1. (110)-oriented Heusler Cu<sub>2</sub>TiAl surface: r2SCAN hydrogen adsorption energy calculated with the r²SCAN functional -0.74 eV, OH adsorption energy (r2SCAN) -1.636 eV, r²SCAN adsorption energy difference ΔE_H − ΔE_OH 0.90 eV
2. GdCuSi<sub>2</sub> (space group Cmcm): r2SCAN total magnetic moment per atom 0.00 μB/atom
3. Hg<sub>4</sub>CdTeSe<sub>4</sub> (space group I-4): HSE06 calculated E<sub>g</sub>^dir 0.12 eV, mass density 7.40 g/cm³, energy above the convex hull of competing phases 8 meV atom⁻¹
4. Pa<sub>3</sub>Si (space group Pm-3m): r2SCAN bulk elastic modulus 116 GPa